Calculated properties

| Formula | Space group | Case | Functional | Remark | Substitution energy [eV] |
|---|---|---|---|---|---|
| InZnCa | P31m, #157 | nickel on the zinc site, 1 in every 9 substituted | BEEF-vdW | doubtful: it includes the strain energy of another functional's geometry | 0.34 |
| AgCuAsO4 | I-4 | Pb substituting for Ag, 1 in 4 | mBEEF | doubtful: it includes the strain energy of another functional's geometry | -1.33 |
| Sr3BaSb2O | I4mm, #107 | nitrogen on the oxygen site, 1 in every 5 substituted | GGA-PBEsol | - | 4.74 |
| InCu3 | I4/mmm, #139 | gold on the copper site (site 2 of 2), 1 in every 24 substituted | r²SCAN+D4+SOC | doubtful: it includes the strain energy of another functional's geometry | -0.20 |
| NiIrGe2Si2 | R-3m, #166 | bismuth on the germanium site, 1 in every 8 substituted | BLYP | doubtful: it includes the strain energy of another functional's geometry | 1.38 |
| Pt3V | Pm-3m, #221 | tin on the platinum site, 1 in every 24 substituted | PET-OMat-S (machine-learned potential) | - | 0.65 |
| InSb-IV | Cmcm, #63 | sodium on the indium site (site 1 of 2), 1 in every 12 substituted | GGA-PBEsol | doubtful | -0.13 |
| AlFe4VSi2 | R-3m, #166 | tantalum on the vanadium site, 1 in every 4 substituted | LDA | doubtful: it includes the strain energy of another functional's geometry | 0.58 |
| WTa2CN2 | P1, #1 | sulfur on the nitrogen site (site 2 of 2), 1 in every 12 substituted | mBEEF | doubtful: it includes the strain energy of another functional's geometry | 3.37 |
| PtAg3 | Pm-3m | Cd substituting for Ag, 1 in 24 | r²SCAN+SOC | doubtful: it includes the strain energy of another functional's geometry | -0.74 |
| Zr2PS2 | R-3m, #166 | selenium on the sulfur site, 1 in every 14 substituted | rVV10 | - | 0.53 |
| SnGe11 | Cm, #8 | indium on the tin site, 1 in every 4 substituted | optB88-vdW | doubtful: it includes the strain energy of another functional's geometry | 0.40 |
| Ca5Ge3H | Fmmm, #69 | silicon on the germanium site (9-fold site), 1 in every 12 substituted | r²SCAN+SOC | doubtful: it includes the strain energy of another functional's geometry | 0.42 |
| HfY2P3 | P-3m1, #164 | titanium on the yttrium site, 1 in every 8 substituted | HSE | doubtful: it includes the strain energy of another functional's geometry | 2.15 |
| GaNiPdSc | F-43m, #216 | tantalum on the scandium site, 1 in every 8 substituted | PET-OMAD-S (machine-learned potential) | - | 1.26 |
| Ag2CaSe2 | P-3m1, #164 | bismuth on the calcium site, 1 in every 6 substituted | SevenNet-l3i5 (machine-learned potential) | - | 3.76 |
| Mo2NbSi6 | C222, #21 | vanadium on the molybdenum site, 1 in every 8 substituted | HSE | doubtful: it includes the strain energy of another functional's geometry | -0.06 |
| Ir3Ti5 | P4/mmm, #123 | magnesium on the titanium site (site 3 of 3), 1 in every 20 substituted | r²SCAN | - | 1.39 |
| Au3CsS2 | P-3m1, #164 | phosphorus on the sulfur site, 1 in every 12 substituted | r²SCAN | - | 1.39 |
| ZrTeS4 | Pmn21 | Br substituting for S (site 1 of 4), 1 in 16 | HSE06+D3(BJ) | doubtful: it includes the strain energy of another functional's geometry | 0.55 |
| Bi2Ba2O2Se3 | C2/m, #12 | magnesium on the bismuth site, 1 in every 6 substituted | r²SCAN | - | -0.70 |
| Au14ZnIn | P4/mmm | Ag substituting for Au (site 2 of 5), 1 in 28 | PET-OMAD-S (machine-learned potential) | - | -0.16 |
| AlHf3N | Cmcm, #63 | cadmium on the aluminum site, 1 in every 6 substituted | HSE | doubtful: it includes the strain energy of another functional's geometry | 1.18 |
| Y2I3 | C2/m | La substituting for Y (9-fold site), 1 in 12 | HSE06+D3(BJ) | - | -0.01 |
| Cr2B | I4/mcm, #140 | copper on the chromium site, 1 in every 16 substituted | HSE | - | 0.68 |
| TiHf2GeO8 | Pmmm, #47 | niobium on the titanium site, 1 in every 4 substituted | PET-OMat-S (machine-learned potential) | - | 1.11 |
| ordered Cd0.4Hg0.6Se0.6Te0.4 | Cm, #8 | chlorine on the selenium site (site 3 of 3), 1 in every 9 substituted | GGA-PBEsol | doubtful | -0.29 |
| zinc-blende HgSe | F-43m, #216 | phosphorus on the selenium site, 1 in every 27 substituted | GGA-PBEsol | - | 1.08 |
| InBi3Se6 | Cm, #8 | hafnium on the bismuth site (site 1 of 3), 1 in every 9 substituted | r²SCAN-L | doubtful: it includes the strain energy of another functional's geometry | -2.16 |
| pyroxene-type GaBiO3 | - | arsenic on the bismuth site, 1 in every 8 substituted | GGA-PBEsol | - | 0.52 |
| Al2Ta3C | P4132, #213 | beryllium on the aluminum site, 1 in every 8 substituted | mBEEF | - | 0.50 |
| Sc4CoAl3 | P4/mmm | Ir substituting for Co, 1 in 4 | GGA-PBEsol | - | -1.42 |